Calculated properties

crystal  symmetry  functional  electric field gradient Vzz at Ir [×10²¹ V/m²]  asymmetry parameter η of the Ir EFG tensor  unsigned quadrupole coupling constant (QCC) of Ir [MHz]  highest Ir NQR frequency [MHz]
NbFe₂Ir intermetallic  #123  r2SCAN  4.86  0.00  96.0  48.0